compound & case & method & remark & vertical ionisation energy (VIE) [eV] & first adiabatic ionization energy [eV] & EA_vert [eV] & adiabatic electron affinity (AEA) [eV] \\
\hline
gaseous IrO2(OH)2 & name: dihydroxodioxoiridium & r2SCAN-D4//ωB97X-D3(BJ) & not checked against measurements & 9.27 & 9.16 & 1.55 & 2.69 \\